Calculations on Ga5O7(OH) (P63mc) with r2SCAN yield a crystallographic density Dx of 5.96 g cm⁻³, an energy relative to competing phases of 10 meV atom⁻¹ and a cohesive energy Ec of 4.78 eV/atom. Calculations on lithium substituting for beryllium in Be3TeSe2 (I-4m2) with r2SCAN+rVV10, against HSE06's band edges yield an acceptor transition level of the dopant relative to the valence-band maximum of 0.79 eV and a depth of the defect's deepest level from the nearer band edge of 0.79 eV.